Calculated properties

rhombohedral perovskite lanthanum aluminate, Cr_Al center, global-minimum configuration found for each charge state
functional: DFT-r2SCAN
remark: rough, as the host's stress is far from linear; not checked against measurements
pressure coefficient of the transition level's height above the valence band (+1/0): 14 meV/GPa
pressure coefficient of the transition level's depth below the conduction band (+1/0): -20 meV/GPa